[r2SCAN meta-GGA] LaPd2Zn2 [No. 12]: interband ε2 at 3 eV = 9.9, interband ε2 at 5 eV = 5.9
[r2SCAN meta-GGA] Zr5Si2Te2 [No. 64]: interband ε2 at 0.5 eV = 82, interband ε2 at 0.75 eV = 51, interband ε2 at 1 eV = 36, interband ε2 at 1.25 eV = 31, interband ε2 at 1.5 eV = 24, interband ε2 at 2 eV = 16
[r2SCAN meta-GGA] Y2NiGa3 [Pmm2]: interband ε2 at 0.5 eV = 59, interband ε2 at 0.75 eV = 35, interband ε2 at 1 eV = 25, interband ε2 at 1.25 eV = 18, interband ε2 at 1.5 eV = 23, interband ε2 at 2 eV = 14
[r2SCAN meta-GGA] AgAuZn [No. 194]: interband ε2 at 0.5 eV = 65, interband ε2 at 0.75 eV = 29, interband ε2 at 1 eV = 23, interband ε2 at 1.25 eV = 15, interband ε2 at 1.5 eV = 14, interband ε2 at 2 eV = 7.5